Simulation summary

clean W(110), surface W atom (bonded to H and 10 W, and to C and Si of the adsorbate; 0.1 Å above the adsorbate-free surface's top heavy atom) beside reacted SiMe3(NHSiMe3) (split into C5H16NSi2 (on W) and CH3 (on W)), areal coverage of 0.88 per square nanometer; PBEsol ΔSCF on r2SCAN+rVV10 geometries (remark: its lab check passed, but had no case like this; other products may be lower); W 4f7/2 XPS peak position on a Fermi-referenced binding-energy scale calibrated with one measured line: 31.23 eV; EB(W 4f7/2) − EB(substrate W 4f7/2): -0.16 eV